Q: What does r2SCAN give for Cs3Mn4Fe2Sb6 in C2/m?
A: The volume per atom is 31.3 A^3/atom.